Calculated properties

Q: What does r2SCAN give for orthorhombic GaMnAg₂Te₄ (Pmn2₁, no. 31)?
A: The magnetic moment per atom is 0.5 μB/atom.

Q: What does rev-vdW-DF2 give for AsH3 (R3)?
A: The magnetic moment per atom is 0.0 μB/atom.

Q: What does r²SCAN+rVV10 give for PaPS (P4/nmm) (remark: the magnetic order is undecided)?
A: The magnetic moment per atom is 0.2 μB/atom.

Task: estimate the r²SCAN+rVV10 result for monoclinic CdBi₂Se₄ (C2/m, no. 12).
Answer: magnetic moment per atom 0.0 μB/atom

Q: What does r2SCAN give for Fe7PdN (I-4m2)?
A: The magnetic moment per atom is 2.2 μB/atom.

Task: estimate the r²SCAN+rVV10 result for monoclinic cadmium metaniobate (C2/m, no. 12).
Answer: magnetic moment per atom 0.0 μB/atom

Q: What does r2SCAN give for trigonal Al₂WV₃C₂ (P3m1, no. 156)?
A: The magnetic moment per atom is 0.0 μB/atom.

Q: What does r²SCAN+rVV10 give for cubic ordered TlBr₀.₅Cl₀.₅ (Fd-3m, no. 227)?
A: The magnetic moment per atom is 0.0 μB/atom.

Q: What does HSEsol give for tetragonal SnCdK₂S₄ (I-42m, no. 121)?
A: The magnetic moment per atom is 0.0 μB/atom.

Task: estimate the r2SCAN result for tetragonal SnFeMn (P4/nmm, no. 129).
Answer: magnetic moment per atom 2.2 μB/atom

Q: What does r²SCAN+rVV10 give for Cs3Zr2Cl9 (R-3c)?
A: The magnetic moment per atom is 0.0 μB/atom.

Measurements on NiMn2O4 (phase not stated) find a saturation moment per atom of 0.25 μB (4.2 K, cation distribution parameter y = 0.93).
Task: estimate the r2SCAN result for tetragonal nickel manganite (P4₁22, no. 91).
Answer: magnetic moment per atom 0.9 μB/atom

Q: What does r²SCAN+rVV10 give for Ba2La6O11 (P-3m1)?
A: The magnetic moment per atom is 0.0 μB/atom.

Task: estimate the r2SCAN result for rhombohedral InMnKS₃ (R3m, no. 160).
Answer: magnetic moment per atom 0.0 μB/atom

Task: estimate the r2SCAN result for rhombohedral ZrSr₂GeO₆ (R32, no. 155).
Answer: magnetic moment per atom 0.0 μB/atom

Q: What does r2SCAN give for orthorhombic BeMg₂N₂ (Ibam, no. 72)?
A: The magnetic moment per atom is 0.0 μB/atom.

Q: What does r2SCAN give for cubic Sn₃Pd₈Ca₃ (Pm-3m, no. 221)?
A: The magnetic moment per atom is 0.0 μB/atom.

Q: What does r2SCAN give for tetragonal V₂RbO₄ (I4/mmm, no. 139)?
A: The magnetic moment per atom is 0.0 μB/atom.

Task: estimate the r²SCAN+rVV10 result for beta-Hg₃K₂Ge₂S₈.
Answer: magnetic moment per atom 0.0 μB/atom

Q: What does r2SCAN give for EuRhB (P4/nmm)?
A: The magnetic moment per atom is 0.0 μB/atom.

Task: estimate the r²SCAN+rVV10 result for monoclinic V₂Rb₂O₅ (C2/m, no. 12).
Answer: magnetic moment per atom 0.0 μB/atom

Task: estimate the r2SCAN result for tetragonal GaVRu₂ (P4/mmm, no. 123).
Answer: magnetic moment per atom 0.0 μB/atom

Q: What does r2SCAN give for Mg2PtSi (P63/mmc)?
A: The magnetic moment per atom is 0.0 μB/atom.

Task: estimate the r2SCAN result for tetragonal AlAu₂Ir₂Mn₆ (I4/mmm, no. 139).
Answer: magnetic moment per atom 0.0 μB/atom

Task: estimate the r2SCAN result for monoclinic W₃Ba₂Rb₂O₁₂ (C2, no. 5).
Answer: magnetic moment per atom 0.0 μB/atom

Task: estimate the PBEsol result for rhombohedral Be₂Ni₇Y₃ (R-3m, no. 166).
Answer: magnetic moment per atom 0.0 μB/atom

Q: What does r2SCAN give for monoclinic ZrPbF₈ (Pc, no. 7)?
A: The magnetic moment per atom is 0.0 μB/atom.

Q: What does r2SCAN give for TmIr2Zn4 (P42/mnm) (remark: 4f moments left out)?
A: The magnetic moment per atom is 0.0 μB/atom.

Q: What does r2SCAN give for T′-lanthanum copper oxide (I4/mmm, no. 139)?
A: The magnetic moment per atom is 0.0 μB/atom.

Q: What does r2SCAN give for Li3NiH5 (P4/mmm)?
A: The magnetic moment per atom is 0.0 μB/atom.

Task: estimate the r2SCAN result for rhombohedral Ni₃ZnO₄ (R-3m, no. 166).
Answer: magnetic moment per atom 0.0 μB/atom

Q: What does r²SCAN+rVV10 give for orthorhombic sulfur tetrabromide (Fdd2, no. 43)?
A: The magnetic moment per atom is 0.0 μB/atom.